Calculated properties

crystal, case, method, remark, "core-level Ti 2p3/2 binding energy (from the vacuum level of the adsorbate-free surface, calibrated to one measured line) [eV]"
hydroxylated anatase TiO2(001) surface (4.7 terminal OH/nm²), "surface Ti atom (bonded to 5 O, and to O of the adsorbate; 1.5 Å below the adsorbate-free surface's top heavy atom) beside intact adsorbed EtCOOH, adsorption density 0.78 nm⁻²", PBEsol ΔSCF on r2SCAN+rVV10 geometries, "the real surface's full reconstruction is left out; its calibration, in a metal, may not carry over; less sure for a transition metal in a compound", 463.23